Simulation summary

Q: What does r²SCAN give for Si$_3$O$_6$S [P1, No. 1]?
A: The average volume per atom is 15.5 Å3/atom.

Task: estimate the r2SCAN+rVV10 result for Co$_{20}$TaSe$_{42}$ [P-3, No. 147].
Answer: average volume per atom 17.9 Å3/atom

Task: estimate the r2SCANh result for CaY$_7$Mn$_7$ThO$_{24}$ [P1, No. 1].
Answer: average volume per atom 11.7 Å3/atom

Task: estimate the r²SCAN result for PbSn2O6 [P42/mnm].
Answer: average volume per atom 12.7 Å3/atom

Task: estimate the r2SCAN+rVV10 result for La2NiCl4 [I4/m] (no spin).
Answer: average volume per atom 27.4 Å3/atom

Task: estimate the r²SCAN result for Sr$_2$ZrMoO$_6$ [P2$_1$/c, No. 14].
Answer: average volume per atom 13.3 Å3/atom

Q: What does r²SCAN give for Ba3BiN [Pm-3m]?
A: The average volume per atom is 34.2 Å3/atom.

Q: What does r²SCAN give for Cu$_{29}$O$_{16}$ [R-3m, No. 166]?
A: The average volume per atom is 13.1 Å3/atom.